| formula | system | theory | remark | result |
|---|---|---|---|---|
| H₃O⁺-assisted cleavage of the Si–N bond of Si(NHSiH₃)(OH)₂-NHSiH₃ (a Si3N4 model cluster) by H₃PO₄ in water | extra explicit H2O: 3, etchant: 1 mol/L, preassociated, mechanism: associative | LC-ωPBE-D3(BJ)/SMD//B3LYP-D4 | this method missed its lab check | Gibbs energy of the reactant complex relative to the separated reactants (25 °C) 20.6 kJ/mol; Gibbs energy of the first transition state relative to the separated reactants (Si-O forms, 25 °C) 26.7 kJ/mol; Gibbs energy of the first intermediate relative to the separated reactants (adduct, 25 °C) -6.5 kJ/mol; Gibbs energy of the second intermediate relative to the separated reactants (adduct, 25 °C) -0.8 kJ/mol; Gibbs energy of the second transition state relative to the separated reactants (Si-N breaks, 25 °C) 11.5 kJ/mol; Gibbs energy of the product complex relative to the separated reactants (25 °C) -50.5 kJ/mol |
| Ge-N bond breaking by aqueous HCl etchant on surface-oxidized Ge nitride (surface cluster model GeF₃-NH₂) | extra explicit H2O: 3, etchant: 1 mol/L, preassociated, mechanism: associative | PBE0-D3(BJ)/SMD//B3LYP-D4 | this method missed its lab check | Gibbs energy of the reactant complex relative to the separated reactants (25 °C) 23.8 kJ/mol; Gibbs energy of the first intermediate relative to the separated reactants (adduct, 25 °C) -19.2 kJ/mol; Gibbs energy of the second intermediate relative to the separated reactants (adduct, 25 °C) -42.6 kJ/mol; Gibbs energy of the third transition state relative to the separated reactants (Ge-O forms, 25 °C) -34.7 kJ/mol; Gibbs energy of the third intermediate relative to the separated reactants (adduct, 25 °C) -79.8 kJ/mol; Gibbs energy of the fourth transition state relative to the separated reactants (Ge-N breaks and 3 H transfers, 25 °C) 4.3 kJ/mol |
| the aqueous cleavage of the Al-N bond of AlCl2(H2O)-NHAl(OH)2(H2O) (a cluster model of AlN) by water | 3 further explicit waters, in pure water, hydrolysis | ωB97M-V/C-PCM//B3LYP-D4 | this method missed its lab check; includes the metal's uptake of water; the metal may hold too few waters; forms with a further bridge, which can be much lower, were left out | Gibbs energy of the reactant complex relative to the separated reactants (25 °C) -36.8 kJ/mol; Gibbs energy of the transition state relative to the separated reactants (Al-N breaks and H transfer, 25 °C) 30.4 kJ/mol; Gibbs energy of the product complex relative to the separated reactants (25 °C) -73.2 kJ/mol |
| cleavage of the Si–H bond in the SiH(GeH₃)₂–H cluster model of SiGe by NH₂O⁻ in aqueous solution | explicit solvation by 3 further H2O, 1 mol dm⁻³ etchant, by an associative mechanism | ωB97M-V/C-PCM//B3LYP-D4 | this method missed its lab check | Gibbs energy of the reactant complex relative to the separated reactants (25 °C) 28.1 kJ/mol; Gibbs energy of the intermediate relative to the separated reactants (adduct, 25 °C) -7.6 kJ/mol; Gibbs energy of the second transition state relative to the separated reactants (Si-H breaks and 2 H transfers, 25 °C) 67.4 kJ/mol; Gibbs energy of the product complex relative to the separated reactants (25 °C) -67.9 kJ/mol |
| aqueous cleavage of the Si-O bond of Si(OH)3-OH by water (helped by H2PO4⁻) | explicit solvation by 3 further H2O, 1 mol dm⁻³ etchant, by an associative mechanism | PBE0-D3(BJ)/SMD//B3LYP-D4 | this method missed its lab check | Gibbs energy of the reactant complex relative to the separated reactants (25 °C) -5.8 kJ/mol; Gibbs energy of the first intermediate relative to the separated reactants (adduct, 25 °C) 54.0 kJ/mol; Gibbs energy of the second transition state relative to the separated reactants (H transfer, 25 °C) 54.3 kJ/mol; Gibbs energy of the second intermediate relative to the separated reactants (adduct, 25 °C) 46.2 kJ/mol; Gibbs energy of the third transition state relative to the separated reactants (Si-O breaks, 25 °C) 56.9 kJ/mol; Gibbs energy of the product complex relative to the separated reactants (25 °C) 3.7 kJ/mol |
| F⁻-mediated scission of Si-N in Si(NH₂)₂-NH of ring Si(NH₂)₂NH(SiH₂NH)₃ (cluster model for silicon nitride) in water | explicit solvation by 3 further H2O, 1 mol dm⁻³ etchant, by an associative mechanism | ωB97M-V/C-PCM//B3LYP-D4 | this method missed its lab check | Gibbs energy of the reactant complex relative to the separated reactants (25 °C) 32.8 kJ/mol; Gibbs energy of the first transition state relative to the separated reactants (Si-F forms, 25 °C) 75.2 kJ/mol; Gibbs energy of the first intermediate relative to the separated reactants (adduct, 25 °C) 36.6 kJ/mol; Gibbs energy of the second transition state relative to the separated reactants (H transfer, 25 °C) 86.0 kJ/mol; Gibbs energy of the second intermediate relative to the separated reactants (adduct, 25 °C) 82.2 kJ/mol; Gibbs energy of the third intermediate relative to the separated reactants (adduct, 25 °C) 82.6 kJ/mol |
| the aqueous cleavage of the Si-O bond of Si(CH=CH2)(CH3)2-OSiH3 (a cluster model of a silylated oxide or low-k film) by HF with H3O⁺ | 3 further explicit waters, etchant at 1 mol/L, its parts already together, direct path with no adduct | PBE0-D3(BJ)/SMD//B3LYP-D4 | this method missed its lab check | Gibbs energy of the reactant complex relative to the separated reactants (25 °C) 22.9 kJ/mol; Gibbs energy of the transition state relative to the separated reactants (Si-F forms, Si-O breaks and 3 H transfers, 25 °C) 84.4 kJ/mol; Gibbs energy of the product complex relative to the separated reactants (25 °C) 11.8 kJ/mol |
| the aqueous cleavage of the Ti-O bond of Ti(OH)2F-OTi(OH)3 (a cluster model of TiO2) by H2O2 (keeping its O-O bond) | 3 further explicit waters, etchant at 1 mol/L, a path on which the metal first binds the new group | LC-ωPBE-D3(BJ)/SMD//B3LYP-D4 | this method missed its lab check; includes the metal's uptake of water; the metal may hold too few waters; forms with a further bridge, which can be much lower, were left out | Gibbs energy of the reactant complex relative to the separated reactants (25 °C) -3.4 kJ/mol; Gibbs energy of the first transition state relative to the separated reactants (Ti-O forms and H transfer, 25 °C) 11.6 kJ/mol; Gibbs energy of the first intermediate relative to the separated reactants (with the bond whole and a new group other than water on the metal, 25 °C) -22.6 kJ/mol; Gibbs energy of the second transition state relative to the separated reactants (H transfer, 25 °C) -22.1 kJ/mol; Gibbs energy of the second intermediate relative to the separated reactants (with the bond whole and a new group other than water on the metal, 25 °C) -45.3 kJ/mol; Gibbs energy of the third transition state relative to the separated reactants (H transfer, 25 °C) -8.5 kJ/mol |
| aqueous Ti-O scission with HF as the etching species (Ti(OH)₂F-OTi(OH)₃ cluster for TiO₂) | 3 extra explicit H2O, [etchant] = 1 M, incoming ligand coordinates to the metal first | LC-ωPBE-D3(BJ)/SMD//B3LYP-D4 | this method missed its lab check; includes the metal's uptake of water; the metal may hold too few waters; forms with a further bridge, which can be much lower, were left out | Gibbs energy of the reactant complex relative to the separated reactants (25 °C) -14.6 kJ/mol; Gibbs energy of the first transition state relative to the separated reactants (Ti-F forms, 25 °C) 7.5 kJ/mol; Gibbs energy of the intermediate relative to the separated reactants (with the bond whole and a new group other than water on the metal, 25 °C) -41.0 kJ/mol; Gibbs energy of the second transition state relative to the separated reactants (Ti-O breaks, 25 °C) -0.5 kJ/mol; Gibbs energy of the product complex relative to the separated reactants (25 °C) -17.3 kJ/mol |
| H₃PO₄-assisted reaction of H2O with Si(SiH₃)F₂-H (Si cluster model) that breaks the Si–H bond in aqueous solution | explicit solvation by 3 further H2O, 1 mol dm⁻³ etchant, by an associative mechanism | ωB97M-V/SMD//B3LYP-D4 | this method missed its lab check | Gibbs energy of the reactant complex relative to the separated reactants (25 °C) 14.6 kJ/mol; Gibbs energy of the first transition state relative to the separated reactants (Si-O forms and H transfer, 25 °C) 57.9 kJ/mol; Gibbs energy of the intermediate relative to the separated reactants (adduct, 25 °C) 35.9 kJ/mol; Gibbs energy of the second transition state relative to the separated reactants (Si-H breaks and H transfer, 25 °C) 72.0 kJ/mol; Gibbs energy of the product complex relative to the separated reactants (25 °C) -72.9 kJ/mol |
| Si–Si scission by aqueous N(CH₃)₄⁺/OH⁻ in Si(SiH₃)₃-SiH₃ (Si cluster model) | extra explicit H2O: 3, etchant: 1 mol/L, preassociated, mechanism: associative | PBE0-D3(BJ)/SMD//B3LYP-D4 | this method missed its lab check | Gibbs energy of the reactant complex relative to the separated reactants (25 °C) 28.1 kJ/mol; Gibbs energy of the first transition state relative to the separated reactants (Si-O forms, 25 °C) 53.9 kJ/mol; Gibbs energy of the first intermediate relative to the separated reactants (adduct, 25 °C) 44.3 kJ/mol; Gibbs energy of the second transition state relative to the separated reactants (Si-Si breaks, 25 °C) 64.2 kJ/mol; Gibbs energy of the second intermediate relative to the separated reactants (with the bond broken and a new group on the center, 25 °C) 54.7 kJ/mol; Gibbs energy of the third transition state relative to the separated reactants (H transfer, 25 °C) 52.4 kJ/mol |
| the aqueous cleavage of the Ge-Ge bond of Ge(GeH3)(OH)2-GeH3 (a cluster model of germanium) by two HF | 3 further explicit waters, etchant at 1 mol/L, its parts already together, associative path | LC-ωPBE-D3(BJ)/SMD//B3LYP-D4 | this method missed its lab check | Gibbs energy of the reactant complex relative to the separated reactants (25 °C) 17.3 kJ/mol; Gibbs energy of the product complex relative to the separated reactants (25 °C) 2.4 kJ/mol |
| HO₂⁻ cleavage of the Si–N bond in Si(NHSiH₃)F₂–NHSiH₃ (Si3N4 cluster model) in aqueous solution, without O–O bond scission | explicit solvation by 3 further H2O, 1 mol dm⁻³ etchant, by an associative mechanism | LC-ωPBE-D3(BJ)/SMD//B3LYP-D4 | this method missed its lab check | Gibbs energy of the reactant complex relative to the separated reactants (25 °C) 19.9 kJ/mol; Gibbs energy of the first transition state relative to the separated reactants (Si-O forms, 25 °C) 31.3 kJ/mol; Gibbs energy of the first intermediate relative to the separated reactants (adduct, 25 °C) -24.8 kJ/mol; Gibbs energy of the second intermediate relative to the separated reactants (adduct, 25 °C) 5.2 kJ/mol; Gibbs energy of the third transition state relative to the separated reactants (Si-N breaks, 25 °C) 26.2 kJ/mol; Gibbs energy of the product complex relative to the separated reactants (25 °C) -48.5 kJ/mol |
| aqueous cleavage of the Si-O bond of Si(CH=CH2)(CH3)2-OSiH3 (a cluster model of a silylated oxide or low-k film) by water | 3 additional explicit water molecules, pure water, direct pathway without an adduct | PBE0-D3(BJ)/SMD//B3LYP-D4 | this method missed its lab check | Gibbs energy of the reactant complex relative to the separated reactants (25 °C) 18.3 kJ/mol; Gibbs energy of the transition state relative to the separated reactants (Si-O forms, Si-O breaks and 4 H transfers, 25 °C) 134.8 kJ/mol; Gibbs energy of the product complex relative to the separated reactants (25 °C) 25.4 kJ/mol |
| aqueous Al-N scission with HCl as the etching species (AlCl₂(H₂O)-NHAl(OH)₂(H₂O) cluster for AlN) | via initial addition of the incoming ligand to the metal, 1 M etchant as a preformed complex, 3 added explicit waters | LC-ωPBE-D3(BJ)/SMD//B3LYP-D4 | this method missed its lab check; a structure keeps a stray imaginary mode; includes the metal's uptake of water; the metal may hold too few waters; forms with a further bridge, which can be much lower, were left out | Gibbs energy of the reactant complex relative to the separated reactants (25 °C) -39.9 kJ/mol |
| aqueous cleavage of the Si-P bond of SiF3-PH2 (a cluster model of phosphorus-doped silicon) by F⁻ | explicit solvation by 3 further H2O, 1 mol dm⁻³ etchant, by an associative mechanism | ωB97M-V/C-PCM//B3LYP-D4 | this method missed its lab check | Gibbs energy of the reactant complex relative to the separated reactants (25 °C) 43.2 kJ/mol; Gibbs energy of the first intermediate relative to the separated reactants (adduct, 25 °C) -28.6 kJ/mol; Gibbs energy of the second transition state relative to the separated reactants (Si-O forms, 25 °C) -15.2 kJ/mol; Gibbs energy of the second intermediate relative to the separated reactants (adduct, 25 °C) -19.8 kJ/mol; Gibbs energy of the third transition state relative to the separated reactants (Si-P breaks and 3 H transfers, 25 °C) 31.4 kJ/mol; Gibbs energy of the product complex relative to the separated reactants (25 °C) -117.0 kJ/mol |